Simulation summary

| Compound | Space group | Case | Theory | Seebeck coefficient (1e+18 cm⁻³ doping, 600 K) [μV/K] | Seebeck coefficient (1e+19 cm⁻³ doping, 600 K) [μV/K] | Seebeck coefficient (1e+20 cm⁻³ doping, 600 K) [μV/K] | Seebeck coefficient (1e+21 cm⁻³ doping, 600 K) [μV/K] |
|---|---|---|---|---|---|---|---|
| Ag2HgSnSe2S2 | Fmm2 | holes | HSE06 with spin–orbit coupling | 590 | 408 | 232 | 122 |